Compound, Symmetry, System, Method, Remark, Result
RuAl, Pm-3m, "He migration by the interstitial mechanism, under 1 bar of He, as if the solution stayed dilute and no compound formed", PBEsol + harmonic transition-state theory on rescaled r2SCAN geometries and vibrations, not checked against measurements; the barrier differs much at the rougher settings that chose the path, log₁₀[Φ/(atoms m⁻¹ s⁻¹)] at 100 °C -49.8; log₁₀[Φ/(atoms m⁻¹ s⁻¹)] at 400 °C -20.2; log₁₀[Φ/(atoms m⁻¹ s⁻¹)] at 800 °C -6.5
CuAl2, I4/mcm, "interstitial P (P_i) diffusion, parallel to [001], where diffusion is fastest, PH3 and H2 partial pressures of 1 bar each, dilute-solution approximation, ignoring compound formation", r2SCAN + harmonic transition-state theory, not checked against measurements, log₁₀[Φ/(atoms m⁻¹ s⁻¹)] at 100 °C 2.7; log₁₀[Φ/(atoms m⁻¹ s⁻¹)] at 400 °C 11.8; log₁₀[Φ/(atoms m⁻¹ s⁻¹)] at 800 °C 16.2
TiC, Fm-3m, "B migration by the interstitial mechanism, under 1 bar each of B2H6 and H2, as if the solution stayed dilute and no compound formed", RPBE + harmonic transition-state theory on rescaled r2SCAN geometries and vibrations, not checked against measurements, log₁₀[Φ/(atoms m⁻¹ s⁻¹)] at 100 °C -13.3; log₁₀[Φ/(atoms m⁻¹ s⁻¹)] at 400 °C 5.0; log₁₀[Φ/(atoms m⁻¹ s⁻¹)] at 800 °C 13.5
Ti, P6_3/mmc, "interstitial F (F_i) diffusion, fast-diffusion direction, little anisotropy, HF/H2 atmosphere at 1 bar per gas, dilute-limit model excluding compound formation", RPBE + harmonic transition-state theory on rescaled r2SCAN geometries and vibrations, "not checked against measurements; beyond the dilute limit, so only a formal value", log₁₀[Φ/(atoms m⁻¹ s⁻¹)] at 100 °C 7.2; log₁₀[Φ/(atoms m⁻¹ s⁻¹)] at 400 °C 12.0